DFT results

* Ca3Ir2Zn3 (No. 63): LDA density of states within about 0.4 eV of the Fermi energy 0.395 states/eV per atom
* Cu4CrSe4 (I-42m), neutral Cu-on-Cr antisite, 36-atom cell: r2SCAN density of states within about 0.4 eV of the Fermi energy 0.502 states/eV per atom, near-E_F spin polarization 39.41 %, total spin moment m_s of the cell 5.558 μ_B, largest local magnetic moment (spin contribution) 2.951 μ_B
* A15 Nb3Ir, point defect Hf_Ir, 1 in 8: HSEsol density of states within about 0.4 eV of the Fermi energy 0.537 states/eV per atom
* ordered W0.1875Mo0.8125 (No. 38), point defect Mo_W^{×} (next to 7 Mo and 1 W), 32-atom cell: TM density of states within about 0.4 eV of the Fermi energy 0.640 states/eV per atom